At the HSE06 level, a nanosheet of V$_2$Cl$_3$Br$_3$ (remark: doubtful: the cells may differ in a second way, such as a distortion that only some of them made, so their differences needn't come from the stated change) shows an ionization energy of 7.41 eV.
At the LDA level, a neutral carbon interstitial defect in TaNb$_3$N$_4$ (Pmm2) (periodic cell with 32 atoms) shows a largest shift of a host atom of 0.735 Å.
At the PBE level, the (100) surface of ScVGe2 (Pmn21) (5.6 Å film) shows a work function of 3.76 eV.
According to PET-OMat-S (machine-learned potential), Ti2NbCN2 (P-3m1) has an elastic constant C44 of 167.3 GPa.